Crystal, Space group, Theory, Enthalpy of formation [eV atom⁻¹]
Ag2AuGe, Pmmn, DFT (r2SCAN), 0.1
Ba3Sr2BiCuTi5O18, P3m1, DFT (r2SCAN), -3.0
Cd4O9Ta2, P-3c1, DFT (r2SCAN), -2.2
BaIrSi, P4/nmm, DFT (r2SCAN), -0.8